Calculated properties

Calculations on gaseous SiHCl2I (name: dichloroiodosilane) with ωB97M-V//ωB97X-D3(BJ) yield an IP_vert of 10.04 eV and an adiabatic ionization energy of 9.68 eV.
With ωB97M-V//ωB97X-D3(BJ), we obtain for gaseous Sb(NMe2) (name: (dimethylamido)antimony) (remark: not checked against measurements; a ground state's spin is unsure) an IP_vert of 6.96 eV, an adiabatic ionization energy of 6.85 eV, an EA (vertical) of 0.95 eV and an adiabatic EA of 1.07 eV.
Calculations on gaseous SiMe3(vinyl) (name: vinyltrimethylsilane) with PBE0-D3(BJ)//ωB97X-D3(BJ) (remark: not checked against measurements) yield an IP_vert of 9.43 eV and an adiabatic ionization energy of 8.90 eV.
Calculations on gaseous TaF5 (name: tantalum pentafluoride) with B2GP-PLYP-D3(BJ)//ωB97X-D3(BJ) (remark: not checked against measurements) yield an IP_vert of 15.41 eV, an adiabatic ionization energy of 13.38 eV, an EA (vertical) of 0.27 eV, an adiabatic EA of 1.10 eV and a vertical detachment energy of the anion of 2.46 eV.
Calculations on gaseous InH(NH2)2 (name: diamidohydridoindium) with r²SCAN-D4//ωB97X-D3(BJ) (remark: not checked against measurements) yield an IP_vert of 8.36 eV, an adiabatic ionization energy of 8.19 eV, an adiabatic EA of 0.46 eV and a vertical detachment energy of the anion of 1.13 eV.
With PBE0-D3(BJ)//ωB97X-D3(BJ), we obtain for gaseous Hf(NMe2)2(OH) (name: bis(dimethylamido)(hydroxo)hafnium) (remark: not checked against measurements) an IP_vert of 5.81 eV, an adiabatic ionization energy of 5.57 eV, an EA (vertical) of 0.09 eV, an adiabatic EA of 0.22 eV and a vertical detachment energy of the anion of 0.47 eV.
With B2GP-PLYP-D3(BJ)//ωB97X-D3(BJ), we obtain for gaseous CoCl2(PH3) (name: dichloro(phosphine)cobalt) (remark: not checked against measurements) an IP_vert of 9.48 eV, an EA (vertical) of 2.20 eV, an adiabatic EA of 2.48 eV and a vertical detachment energy of the anion of 2.82 eV.
Calculations on gaseous CuCp(NMe3) (name: (cyclopentadienyl)(trimethylamine)copper) with r²SCAN-D4//ωB97X-D3(BJ) (remark: not checked against measurements; the double hybrid and the other functionals disagree) yield an IP_vert of 6.50 eV.
With ωB97M-V//ωB97X-D3(BJ), we obtain for gaseous FeH2(CO) (name: carbonyldihydridoiron) (remark: not checked against measurements; a ground state's spin is unsure) an IP_vert of 9.02 eV, an adiabatic IE with rearrangement upon ionization of 6.46 eV and an adiabatic EA of 1.63 eV.
Calculations on gaseous Cu(PF3) (name: (trifluorophosphine)copper) with CCSD(T)//ωB97X-D3(BJ) (remark: not checked against measurements) yield an IP_vert of 6.55 eV, an adiabatic ionization energy of 6.38 eV, an EA (vertical) of 0.62 eV, an adiabatic EA of 1.41 eV and a vertical detachment energy of the anion of 1.85 eV.
Calculations on gaseous NbO(NH2)3 (name: triamidooxoniobium) with PBE0-D3(BJ)//ωB97X-D3(BJ) (remark: not checked against measurements; a structure keeps a stray imaginary mode) yield an IP_vert of 8.62 eV, an adiabatic ionization energy of 8.60 eV and an adiabatic EA of 0.01 eV.
Calculations on gaseous SiH(NEt2) (name: (diethylamido)hydridosilicon) with B2GP-PLYP-D3(BJ)//ωB97X-D3(BJ) (remark: not checked against measurements) yield an IP_vert of 8.17 eV and an adiabatic ionization energy of 7.70 eV.
Calculations on gaseous SiHMe3 (name: trimethylsilane) with CCSD(T)//ωB97X-D3(BJ) (remark: not checked against measurements) yield an IP_vert of 10.90 eV and an adiabatic ionization energy of 9.71 eV.
Calculations on gaseous ZnEtI (name: ethyliodozinc) with B2GP-PLYP-D3(BJ)//ωB97X-D3(BJ) yield an IP_vert of 9.44 eV.
Calculations on gaseous RuCl3Br (name: bromotrichlororuthenium) with ωB97M-V//ωB97X-D3(BJ) (remark: not checked against measurements; a ground state's spin is unsure) yield an IP_vert of 9.71 eV, an adiabatic ionization energy of 9.65 eV, an EA (vertical) of 3.11 eV and an adiabatic EA of 4.20 eV.
With ωB97M-V//ωB97X-D3(BJ), we obtain for gaseous Sc(SiH3)Cl2 (name: dichloro(silyl)scandium) (remark: not checked against measurements) an IP_vert of 9.34 eV, an EA (vertical) of 1.65 eV, an adiabatic EA of 1.99 eV and a vertical detachment energy of the anion of 2.24 eV.
With B2GP-PLYP-D3(BJ)//ωB97X-D3(BJ), we obtain for gaseous PO2F (name: fluorodioxophosphorus) (remark: not checked against measurements) an IP_vert of 13.20 eV, an adiabatic ionization energy of 12.81 eV, an EA (vertical) of 0.61 eV, an adiabatic EA of 1.93 eV and a vertical detachment energy of the anion of 3.20 eV.
With ωB97M-V//ωB97X-D3(BJ), we obtain for gaseous cod (name: 1,5-cyclooctadiene) an IP_vert of 8.93 eV and an adiabatic ionization energy of 8.54 eV.
Calculations on gaseous ZnCl2(OMe2) (name: dichloro(dimethyl ether)zinc) with PBE0-D3(BJ)//ωB97X-D3(BJ) (remark: not checked against measurements) yield an IP_vert of 10.31 eV, an adiabatic ionization energy of 9.91 eV, an adiabatic electron affinity (anion is a weakly bound complex of fragments) of 0.71 eV and a negative-ion vertical detachment energy (ion made up of loosely held fragments) of 2.61 eV.
Calculations on gaseous CoCl3 (name: cobalt trichloride) with CCSD(T)//ωB97X-D3(BJ) (remark: not checked against measurements) yield an IP_vert of 11.28 eV, an adiabatic IE with rearrangement upon ionization of 10.87 eV, an EA (vertical) of 4.09 eV and an adiabatic EA of 4.41 eV.
With ωB97M-V//ωB97X-D3(BJ), we obtain for gaseous WF5(NHtBu) (name: (tert-butylamido)pentafluorotungsten) (remark: not checked against measurements) an IP_vert of 10.36 eV, an EA (vertical) of 2.30 eV, an adiabatic EA of 2.76 eV and a vertical detachment energy of the anion of 3.27 eV.
With PBE0-D3(BJ)//ωB97X-D3(BJ), we obtain for gaseous Li(allyl) (name: (allyl)lithium) (remark: not checked against measurements) an IP_vert of 6.81 eV and an adiabatic ionization energy of 6.44 eV.
Calculations on gaseous SiHClBr2 (name: dibromochlorosilane) with B2GP-PLYP-D3(BJ)//ωB97X-D3(BJ) yield an IP_vert of 10.85 eV and an adiabatic ionization energy of 10.36 eV.
With CCSD(T)//ωB97X-D3(BJ), we obtain for gaseous NiF3 (name: nickel trifluoride) (remark: not checked against measurements; an electronic state is unsure; not a one-electron transition, so may not be a spectrum's first strong band) an IP_vert of 14.20 eV.